SrZnSbI in R-3m by r2SCAN+rVV10 -> quadrupole coupling size (Zn) 2.14 MHz, highest NQR line (Zn) 0.641 MHz, field gradient Vzz (Sb) -7.70 ×10²¹ V/m², field gradient's asymmetry (Sb) 0.00, quadrupole coupling size (Sb) 101 MHz, highest NQR line (Sb) 30.3 MHz
MnScInTe3 in P21/m by r2SCAN+rVV10 -> quadrupole coupling size (Sc) 3.04 MHz, highest NQR line (Sc) 0.633 MHz, field gradient Vzz (In) 1.93 ×10²¹ V/m², field gradient's asymmetry (In) 0.20, quadrupole coupling size (In) 36.0 MHz, highest NQR line (In) 5.98 MHz
tetragonal Cu4MgAs2 in No. 136 by DFT-r2SCAN -> quadrupole coupling size (Cu) 7.76 MHz, highest NQR line (Cu) 3.99 MHz, field gradient Vzz (As) -6.30 ×10²¹ V/m², field gradient's asymmetry (As) 0.55, quadrupole coupling size (As) 47.4 MHz, highest NQR line (As) 24.8 MHz
gamma-TiH in No. 131 by DFT-r2SCAN -> quadrupole coupling size (H) 0.0087 MHz, highest NQR line (H) 0.0065 MHz
monoclinic Au6AgCuBa2 in No. 12 by DFT-r2SCAN -> quadrupole coupling size (Cu) 22.1 MHz, highest NQR line (Cu) 12.0 MHz, field gradient Vzz (Ag) -13.7 ×10²¹ V/m², field gradient's asymmetry (Ag) 0.37
TiMoZn6 in P4/mmm by DFT-r2SCAN -> quadrupole coupling size (Mo) 1.89 MHz, highest NQR line (Mo) 0.567 MHz
rhombohedral AlPdCaBa in No. 160 by r2SCAN+rVV10 -> quadrupole coupling size (Ca) 0.248 MHz, highest NQR line (Ca) 0.053 MHz, field gradient Vzz (Pd) 2.25 ×10²¹ V/m², field gradient's asymmetry (Pd) 0.00, quadrupole coupling size (Pd) 35.8 MHz, highest NQR line (Pd) 10.8 MHz
monoclinic NbMn2Ba3O9 in No. 12 by r2SCAN+U -> quadrupole coupling size (Nb) 64.0 MHz, highest NQR line (Nb) 10.7 MHz
monoclinic TiSrSiO5 in No. 15 by DFT-r2SCAN -> quadrupole coupling size (Ti) 61.2 MHz, highest NQR line (Ti) 13.0 MHz, field gradient Vzz (Si) -0.63 ×10²¹ V/m², field gradient's asymmetry (Si) 0.59
tetragonal Sn4Ag3CaSr2 in No. 115 by DFT-r2SCAN -> quadrupole coupling size (Ca) 1.46 MHz, highest NQR line (Ca) 0.313 MHz
monoclinic Sn2Ru2La2N in No. 12 by DFT-r2SCAN -> quadrupole coupling size (Ru) 22.2 MHz, highest NQR line (Ru) 6.59 MHz, field gradient Vzz (Sn) 13.8 ×10²¹ V/m², field gradient's asymmetry (Sn) 0.23, field gradient Vzz (N) -2.80 ×10²¹ V/m², field gradient's asymmetry (N) 0.19
tetragonal GaPt6Mo in No. 123 by DFT-r2SCAN -> quadrupole coupling size (Ga) 0.860 MHz, highest NQR line (Ga) 0.430 MHz
TaNbC in Pnma by DFT-r2SCAN -> quadrupole coupling size (Nb) 26.7 MHz, highest NQR line (Nb) 4.46 MHz, field gradient Vzz (C) -0.41 ×10²¹ V/m², field gradient's asymmetry (C) 0.82
tetragonal ReBaF8 in No. 129 by DFT-r2SCAN -> quadrupole coupling size (Re) 913 MHz, highest NQR line (Re) 274 MHz
tetragonal ZnCu4 in No. 87 by DFT-r2SCAN -> quadrupole coupling size (Zn) 0.286 MHz, highest NQR line (Zn) 0.086 MHz
trigonal Rb2O2Br2 in No. 164 by r2SCAN+rVV10 -> quadrupole coupling size (Br) 2.55 MHz, highest NQR line (Br) 1.28 MHz, field gradient Vzz (O) 14.7 ×10²¹ V/m², field gradient's asymmetry (O) 0.00, quadrupole coupling size (O) 9.08 MHz, highest NQR line (O) 2.72 MHz